Mo(110)/a-SiO2/Mo(110) stack with 1.8 extra O atoms per nm², Ti on Si's site (2.5 Å into the amorphous SiO2 from the electrode's outer plane; nearest its centre are Ti at 0.0 Å, O at 1.9 Å and O at 1.9 Å) in a stack; PBEsol on r²SCAN geometries (remark: atoms' shifts narrowly missed their lab check; one small model of the interface; the stack has a lower, rebuilt form; includes a wider rearrangement of the stack); defect-induced Mo 3d BE shift in the initial-state approximation (one atom, 3.1 Å from the defect center) 0.04 eV; defect-induced Mo 3d BE shift in the initial-state approximation (one atom, 3.5 Å from the defect center) 0.08 eV; defect-induced O 1s BE shift in the initial-state approximation (one atom, 3.6 Å from the defect center) -0.01 eV; defect-induced Mo 3d BE shift in the initial-state approximation (one atom, 3.7 Å from the defect center) -0.22 eV; defect-induced Mo 3d BE shift in the initial-state approximation (one atom, 3.9 Å from the defect center) 0.25 eV; defect-induced O 1s BE shift in the initial-state approximation (one atom, 3.9 Å from the defect center) 0.54 eV
monolayer MoS2 capped with amorphous Al2O3, S vacancy (charge -2; spin moment 2 μB; 1.6 Å into the monolayer MoS2 from the interface; nearest its centre are Mo at 2.4 Å, Mo at 2.5 Å and Mo at 2.5 Å) in a stack; PBEsol on HSE06+D3(BJ) geometries (remark: atoms' shifts narrowly missed their lab check; one small model of the interface); defect-induced Mo 3d BE shift in the initial-state approximation (one atom, 2.4 Å from the defect center) -1.44 eV; initial-state ΔBE(Mo 3d) due to the defect (avg. of 2 atoms, 2.5 Å from defect center) -1.40 eV; defect-induced S 2p BE shift in the initial-state approximation (one atom, 2.9 Å from the defect center) -0.90 eV; defect-induced S 2p BE shift in the initial-state approximation (one atom, 3.0 Å from the defect center) -0.88 eV; initial-state ΔBE(S 2p) due to the defect (avg. of 2 atoms, 3.1 Å from defect center) -0.86 eV; initial-state S 2p BE shift due to the defect for the atom with the lower of 2 distinct values 3.2 Å from its center -1.17 eV
amorphous SiO2 on monolayer MoS2, S vacancy with added 2 F (charge +2; 1.2 Å into the monolayer MoS2 from the interface; nearest its centre are F at 1.3 Å, Mo at 2.2 Å and S at 2.2 Å) in a stack; PBEsol on HSE06+D3(BJ) geometries (remark: atoms' shifts narrowly missed their lab check; one small model of the interface); defect-induced ΔEB(Mo 3d) (initial state, one atom 3.4 Å from the defect center, higher of 2 distinct values there) 1.25 eV; defect-induced O 1s BE shift in the initial-state approximation (one atom, 3.4 Å from the defect center) 0.39 eV; defect-induced S 2p BE shift in the initial-state approximation (one atom, 3.6 Å from the defect center) 1.12 eV; initial-state ΔBE(S 2p) due to the defect (avg. of 2 atoms, 3.8 Å from defect center) 0.88 eV; defect-induced O 1s BE shift in the initial-state approximation (one atom, 4.2 Å from the defect center) 0.42 eV; defect-induced S 2p BE shift in the initial-state approximation (one atom, 4.2 Å from the defect center) 0.84 eV